DFT results

CsCdAs(100) [P4/nmm, #129], 11.5 Å film by HSE06 → surface formation energy 0.3 J/m2
Ti3Au4 [I4/mmm], (100) surface, 6.7 Å film by PBEsol → surface formation energy 2.1 J/m2
RuCo$_{2}$Ag(11$\bar{2}$0) [P3m1, #156], 7.9 Å film by PBEsol → surface formation energy 2.2 J/m2
Ba2AuCu [Amm2], (010) surface, 9.1 Å film by r²SCAN+D3(BJ)-ATM (remark: doubtful: it includes the strain energy of another functional's geometry) → surface formation energy 0.7 J/m2
ordered Sr$_{0.5}$Ca$_{2.5}$Zn$_{2}$(101) [P4/mmm, #123], 10.8 Å film by r²SCAN → surface formation energy 0.8 J/m2
CaRuAsF [P4/nmm], (101) surface, 10.8 Å film by AM05 (remark: doubtful: it includes the strain energy of another functional's geometry) → surface formation energy 1.2 J/m2
ScAg3Zn2 [P63/mmc], (10-10) surface, 11.6 Å film by r²SCAN → surface formation energy 1.2 J/m2
Ti$_{2}$Co$_{7}$(001) [Fmmm, #69], 11.6 Å film by SevenNet-l3i5 (machine-learned potential) → surface formation energy 1.9 J/m2
Pd$_{3}$Ag$_{8}$(001) [C2/m, #12], 9.8 Å film by WC (remark: doubtful: it includes the strain energy of another functional's geometry) → surface formation energy 1.5 J/m2
Ti$_{4}$TaRu(010) [C2/m, #12], 4.5 Å film by optB88-vdW (remark: doubtful: it includes the strain energy of another functional's geometry) → surface formation energy 2.2 J/m2
Y3Te2Se [I4/mmm], (110) surface, 11.8 Å film by r²SCAN → surface formation energy 0.4 J/m2
Sc$_{2}$Ga$_{3}$AlN$_{6}$(100) [C2/m, #12], 9.1 Å film by mBEEF (remark: doubtful: it includes the strain energy of another functional's geometry) → surface formation energy 2.1 J/m2